Calculations on the (001) surface of SrEr2S4 in Pnma (terminated by S over S and Sr, from the bulk band edges) with HSE (remark: 4f levels left out) yield an ionization potential (IP) of 6.4 eV.